crystal & symmetry & case & theory & remark & segregation energy (on the site nearest the fault plane, negative if bound) [eV] & change in the fault energy per 1% of sites (estimated for a dilute random solution) [mJ/m²] \\
\hline
Mo & Im-3m & Ge on Mo's site at the top of the slip by 1/2[1-11] on (110) & r2SCAN & not checked against measurements & -0.732 & -29.9 \\